| Formula | Space group | Case | Theory | Remark | Result | observed |
|---|---|---|---|---|---|---|
| wurtzite InSb | - | (10-10) slab, film thickness 15.9 Å | PET-MAD-S 1.6 (machine-learned potential) | - | surface energy 0.40 J/m² | - |
| LiSrSb | Pnma | (010) surface, 9.5 Å film | PBEsol | - | electron affinity 1.93 eV | - |
| Al2PAs | P-4m2 | (100) surface, 13.9 Å film | HSE06 | - | ionization energy 5.93 eV | - |
| AuIn2Sn2 | C2/m | (001) surface, 6.4 Å film | PBE | - | work function 4.10 eV | - |
| Ga3SeTe2 | - | Ga(Te)^{0} (site 1 of 4) in a sheet, 36-atom supercell | PBE+D4 | doubtful | work function 4.60 eV | - |
| monoclinic CoNi2Pd | C2/m, monoclinic | - | EAM (force field) | - | bulk modulus 159 GPa | - |
| cubic Al3InN4 | Pm-3m, cubic | - | PBEsol | - | lattice constant a 4.251 Å | - |
| orthorhombic Fe2MnNi3 | Pmmm, orthorhombic | (110) slab, film thickness 4.0 Å | PBEsol | - | density of states within about 0.2 eV of the Fermi level 0.847 states/eV per atom; spin polarisation near the Fermi level -59.47 %; largest spin moment on one atom 3.479 μB | - |
| 4H-CSi | - | N(C) (site 2 of 2), 1 of 16 replaced | PBE | doubtful | net spin moment of the cell 0.186 μB; largest spin moment on one atom 0.011 μB | - |
| MnVSi2 | P21 | (100) surface, 4.6 Å film | LDA | doubtful: it includes the strain energy of another functional's geometry | surface energy 2.32 J/m² | - |
| tetragonal B3NbV2 | I4/mmm, tetragonal | - | LDA | - | density of states within about 0.4 eV of the Fermi level 0.269 states/eV per atom | - |
| Ga2SeS | - | sheet | LDA | doubtful | electron affinity 4.41 eV | - |
| GaAlS3 | Cc | - | PBEsol | without LO-TO splitting | highest zone-center phonon 493 cm⁻¹ | - |
| RuIrZnSn | P4mm | (110) surface, 4.4 Å film | PBEsol | - | density of states within about 0.2 eV of the Fermi level 1.068 states/eV per atom | - |
| rutile HfO2 | P42/mnm | (001) surface, 4.8 Å film | HSE06@PBE | - | calculated smallest direct gap 4.115 eV | bulk HfO2 (phase not stated): smallest direct gap = 5.9 eV |
| monoclinic GaInS3 | C2/m, monoclinic | - | PET-OMAD-S (machine-learned potential) | - | shear modulus (Hill average) 24.21 GPa; Young's modulus (Hill average) 64.11 GPa; Poisson's ratio (Hill average) 0.324; longitudinal speed of sound in a polycrystal 4.627 km/s; transverse speed of sound in a polycrystal 2.360 km/s; elastic Debye temperature 283.3 K | - |